Simulation summary

| Crystal | Case | Method | Remark | Formation energy relative to monoclinic P21/c bulk and gas-phase H2O at 0 K [meV per cation] |
|---|---|---|---|---|
| freestanding (111)-oriented monoclinic HfO2 (P21/c) thin film with a thickness of 2 cation layers | with 4 H2O taken up on each face per 49 Å² cell | PBEsol on r²SCAN+rVV10 geometries | not checked against measurements | -186.6 |
| a free-standing (112) film of 8 cation layers cut from tetragonal (P42/nmc) ZrO2 | indexed on a 3.6 × 3.6 × 5.2 Å cell, with 1 H2O taken up on each face per 37 Å² cell | LDA on r²SCAN+rVV10 geometries | not checked against measurements; it may have no barrier to the lower form; only metastable | 276.2 |